We ran Boltzmann equation in r2SCAN on YZnAsO [P4/nmm] (temperature: 300) and found that its Tr(κL)/3 (r2SCAN, T = 300 K) is 5.2 W m⁻¹ K⁻¹, its lowest directional κL at room temperature (r2SCAN, phonon BTE) is 2.81 W m⁻¹ K⁻¹, its ratio of maximum to minimum directional lattice thermal conductivity at room temperature from the Boltzmann transport equation with the r2SCAN functional is 2.29, its r2SCAN Boltzmann-equation mean phonon linewidth relative to frequency at room temperature is 2.5 % and its coherence fraction κC/(κP + κC) at room temperature from r2SCAN BTE calculations is 3 %.